Q: What does a mean-field microkinetic model on RPBE//rev-vdW-DF2 (worse than guessing on published processes) give for two-step (AB) thermal ALD of Mo on single-crystal Mo(321), A = MoOCl4, B = CH3OH (doses: 10 Pa for 2 s then 100 Pa for 10 s, with 5 s purges) (remark: this model missed its lab check; every site acts as a step edge in the model; saturation is unsure, as dense layers rebuild the surface; etching; that may be false, as this functional puts deposition too far uphill; etching may be this functional's error)?
A: The net Mo growth per cycle (200 °C) is -1.4 atoms/nm², the net Mo growth per cycle (300 °C) is -3.8 atoms/nm² and the net Mo growth per cycle (400 °C) is -32000 atoms/nm².